First-principles data

At the DFT-PBEsol level, a neutral O_i center in Fe (Fm-3m) (27 atoms/cell) (remark: doubtful: the cells may be in different spin or electronic states, so their differences needn't come from the stated change) shows a density of states within about 0.4 eV of the Fermi energy of 1.399 states/eV per atom, a spin polarization near the Fermi level of -1.90 %, a net spin magnetisation per cell of 3.804 μ_B and a largest single-site spin moment (m_max) of 1.793 μ_B.
At the DFT-PBE level, a neutral V_C center (site 1 of 3) in C3 Ge2 Si4 Sn1 (Cm) (30 atoms/cell) shows a density of states within about 0.4 eV of the Fermi energy of 0.199 states/eV per atom.